Simulation summary

r²SCAN+D3(BJ) predicts that GaBN2 in P-6m2 (at 4 GPa) has a mean electron mass of 0.45 electron masses.

r2SCAN gives SrGeF in R-3m an energy of formation of -2.4 eV per atom.

SG4 gives Hf₃Ge₂ in P4/mbm a volume of 18 Å³ per atom.

PET-OMat-S (machine-learned potential) gives Ti2InGe in P4/mmm an energy of formation of -0.3 eV per atom.

SevenNet-0 (machine-learned potential) gives Sr₂RhFeGe₂ in P4̄m2 an elastic constant C44 of 20.42 GPa, a Poisson's ratio (Hill average) of 0.289, a longitudinal speed of sound in a polycrystal of 3.349 km/s, a transverse speed of sound in a polycrystal of 1.825 km/s and an elastic Debye temperature of 213.9 K.

MGGAC gives yttrium oxychloride (YOCl) in Pmmn a hole mass (harmonic mean over directions) of 1.829 m_e.

GFN1-xTB (tight binding) gives Ti₂V₂CN₃ in Cmmm (+3.6% [001] uniaxial strain) an energy relative to the unstrained cell of 7.953 meV/atom and a uniaxial stress, positive in tension of 9.024 GPa.

PBEsol gives trirutile-type lithium hexafluorotitanate a static permittivity of 9.

HSE06 predicts that SiBi₄Te₇ in P3̄m1 has a calculated smallest direct gap of 0.923 eV.

vdW-DF predicts that Y2C3N6 in C2/m (-2.4% biaxial strain in the (001) plane) has a calculated smallest direct gap of 2.615 eV.

r2SCAN predicts that ZrTiGe2O8 in I-4 (+2.4% biaxial strain in the (001) plane) (remark: doubtful) has a mean electron mass of 8.58 electron masses.

r2SCAN gives Sr₂PtAuIn₁₂ in I4/mmm a density of 7.654 g/cm³, a mean distance to the nearest neighbour of 2.898 Å, a lattice constant a of 6.769 Å, a lattice constant c of 18.42 Å and a mean distance from the In site to its first shell of neighbours of 3.077 Å.

PET-OMat-S (machine-learned potential) gives Al₄RuCo₄Ni in P4/mmm a bulk modulus of 177 GPa.

LDA predicts that FeCo₂Sn in P4/mmm (+1.6% equibiaxial strain in (001)) has a density of states within about 0.2 eV of the Fermi level of 1.064 states/eV per atom, a mean Fermi velocity of 2.146 10⁵ m/s, a spin polarisation near the Fermi level of -62.61 % and a largest spin moment on one atom of 2.712 μB.

r2SCAN predicts that spinel cadmium aluminate (at p = 4 GPa) has a mean electron mass of 0.34 electron masses.

PET-OMAD-S (machine-learned potential) predicts that Lu3In3Se2S4 in P1 (remark: without LO-TO splitting) has a top optical phonon of 263 cm⁻¹.

MACE-MPA-0 (machine-learned potential) predicts that Tl2MnSiTe4 in I-42m has a volume of 33 Å³ per atom.

SCAN predicts that CdBe₄S₃Te₂ in Imm2 (remark: doubtful: it includes the strain energy of another functional's geometry) has an energy of formation of -0.7 eV per atom.

PBEsol+D3 predicts that C₄H₅IN₂O in P1̄ (at p = 8 GPa) (remark: doubtful) has a mean electron mass of 1.74 electron masses.

HSE06 gives Cr7Ge in Pm-3 a volume of 11 Å³ per atom.

PET-OMat-S (machine-learned potential) predicts that In3Al2P5 in R3m has a bulk modulus of 67 GPa.

r2SCAN predicts that calcium scandate (CaSc₂O₄) in Pnma (+5.4% [100]/[010] shear strain) has an energy relative to the unstrained cell of 8.384 meV/atom and a shear stress of 4.168 GPa.

HSE06+D3 gives germyl chloride (GeH₃Cl) in Cmc2₁ a calculated band gap of 6.1 eV.

PBEsol predicts that SrAgAuSiTe3Se in P1 (remark: doubtful) has a mean electron mass of 0.79 electron masses.